{"compound": "FeKO3", "space_group": "Pm-3m", "method": "DFT-PBEsol", "largest on-site spin moment [μ_B]": 2.430, "isotropic Poisson ratio (VRH)": 0.207, "aggregate compressional wave velocity V_P [km/s]": 7.651, "polycrystalline transverse sound velocity [km/s]": 4.651, "Debye temperature from elastic wave velocities [K]": 694.8}
{"compound": "AsCrSe4", "space_group": "C2/m", "system": "spins parallel", "method": "r2SCAN+rVV10", "largest on-site spin moment [μ_B]": 2.862}